Computed values

Within GGA-PBEsol, Sn 2-mer on Si(111) with a complete CH3 termination of one CH3 on every top Si atom (lowest form found, unreacted with the surface) (remark: the same calculation in r2SCAN+rVV10 missed its lab check) is found to have a −E_form per atom of the adsorbed cluster, relative to isolated adatoms (positive = stable) of 1.13 eV and a reaction energy for cluster(N) → cluster(N−1) + isolated adatom, all adsorbed of 2.26 eV.